Computed values

clean W(110) surface, reaction Hf(NMe2)4 → Hf(NMe2)3* + NMe2* (Hf(NMe2)4 = tetrakis(dimethylamido)hafnium) at a full inhibitor layer of butylamine (bound by BuNH2 → C4H10N* + ½ H2; 6.1 per nm²), slab cell with a surface area of 1.48 nm² by r²SCAN+rVV10 (remark: not checked against measurements; a surface atom is drawn up, over an unknown barrier; from a constrained structure, not a true saddle) -> ΔE‡ relative to the separated reactants 8.96 eV, ΔE‡ (from the adsorbed state) 9.56 eV, change in transition-state energy due to the inhibitor (inhibited − uninhibited, most favorable site on each) 12.54 eV